DFT results

HSE06 hybrid DFT run on ScAuGe (P63mc), -0.5% uniaxial strain along [11-20] finished: density of states within about 0.2 eV of the Fermi energy = 0.221 states/eV per atom, energy difference ΔE with respect to the unstrained lattice = 0.202 meV/atom, uniaxial stress (+ tensile, − compressive) = -0.681 GPa